Crystal  Symmetry  Method  Remark  E$_{f}$ [eV/atom]
MgNbPt$_{2}$  No. 123  hybrid DFT (HSE06)  doubtful: it includes the strain energy of another functional's geometry  -0.9
InCr$_{4}$NiSe$_{8}$  No. 216  DFT (r2SCAN)  -  -0.7
Co2Au5Si  Pbam  PET-OMat-S (machine-learned potential)  -  0.1
SrCd$_{2}$Au$_{2}$Al$_{2}$  No. 166  PET-OMat-S (machine-learned potential)  -  -0.4
Fe$_{2}$PtNi$_{9}$  No. 123  DFT (LDA)  -  -0.1
YNi$_{2}$In  No. 194  MACE-MPA-0 (machine-learned potential)  -  -0.4
C$_{7}$Cl$_{9}$N  No. 43  r²SCAN+D3(BJ)  -  -0.1
Ti5Ir4Al  P4/mmm  r²SCAN+rVV10  -  -0.8